DFT results

gas-phase SiHCl(CH3)2 + Al(CH3)3 ligand-exchange product complex before dissociation into SiH(CH3)3 and Al(CH3)2Cl, total electron spin 0 | PW6B95-D3(BJ)//ωB97X-D3(BJ) (remark: not checked against measurements) | enthalpy at 298 K relative to the separated reactants: -108.0 kJ/mol
intermediate of the gas-phase ligand exchange Sc(Me-amd)3 + BH3 → ScH(Me-amd)2 + BH2N(C(CH3)(NCH3))(CH3), singlet, with both the old and the new bonds; Me-amd: N,N'-dimethylacetamidinate | PW6B95-D3(BJ)//ωB97X-D3(BJ) (remark: not checked against measurements) | enthalpy at 298 K relative to the separated reactants: -199.8 kJ/mol
the reactant complex of the gas-phase abstraction IrH(PF3)4 + NH2 → Ir(PF3)4 + NH3, doublet | r2SCAN-D4//ωB97X-D3(BJ) (remark: not checked against measurements; strong spin-orbit coupling is left out) | enthalpy at 298 K relative to the separated reactants: -6.6 kJ/mol
reactant-side complex (gas-phase protolysis, PtH2F4 + H2 → PtH3F3 + HF), total electron spin 0 | PBE0-D3(BJ)//ωB97X-D3(BJ) (remark: not checked against measurements; strong spin-orbit coupling is left out) | enthalpy at 298 K relative to the separated reactants: -71.3 kJ/mol
reactant-side complex (gas-phase protolysis, IrCl3 + HCOOH → Ir(HCOO)Cl2 + HCl), S = 1 | PBE0-D3(BJ)//ωB97X-D3(BJ) (remark: not checked against measurements; strong spin-orbit coupling is left out) | enthalpy at 298 K relative to the separated reactants: -115.6 kJ/mol
the product complex of the gas-phase ligand exchange WO2Cl2 + AlH(CH3)2 → WH(O)2Cl + Al(CH3)2Cl, singlet | r2SCAN-D4//ωB97X-D3(BJ) (remark: not checked against measurements) | enthalpy at 298 K relative to the separated reactants: -158.5 kJ/mol
the reactant complex of the gas-phase ligand exchange TaH2(CH3O)3 + BH3 → TaH3(CH3O)2 + BH2OCH3, singlet | PBE0-D3(BJ)//ωB97X-D3(BJ) (remark: not checked against measurements) | enthalpy at 298 K relative to the separated reactants: -185.8 kJ/mol
pre-reactive complex for gas-phase ligand exchange between PtF6 and Al(CH3)2Cl to form PtClF5 and Al(CH3)2F, S = 1 | PBE0-D3(BJ)//ωB97X-D3(BJ) (remark: not checked against measurements; strong spin-orbit coupling is left out) | enthalpy at 298 K relative to the separated reactants: -320.5 kJ/mol
the reactant complex of the gas-phase oxygen transfer Ru(CO)3 + N2O → RuO(CO)3 + N2, singlet | ωB97M-V//ωB97X-D3(BJ) (remark: not checked against measurements) | enthalpy at 298 K relative to the separated reactants: -77.6 kJ/mol
reactant-side complex (gas-phase protolysis, MoO2Cl2 + CH3CH2OH → MoO2(CH3CH2O)Cl + HCl), total electron spin 0 | ωB97M-V//ωB97X-D3(BJ) (remark: not checked against measurements) | enthalpy at 298 K relative to the separated reactants: -50.2 kJ/mol
intermediate in the gas-phase ligand metathesis HfH2Cl2 + AlH3 → HfH3Cl + AlH2Cl, on the singlet surface, new bonds made with the old ones still present | PBE0-D3(BJ)//ωB97X-D3(BJ) (remark: not checked against measurements) | enthalpy at 298 K relative to the separated reactants: -98.0 kJ/mol
the reactant complex of the gas-phase abstraction Ir(cod)Cp + H → Ir(cyclo[CH2CH2CHCHCH2CHCHCH])Cp + H2, doublet; cod: 1,5-cyclooctadiene | ωB97M-V//ωB97X-D3(BJ) (remark: not checked against measurements) | enthalpy at 298 K relative to the separated reactants: -62.4 kJ/mol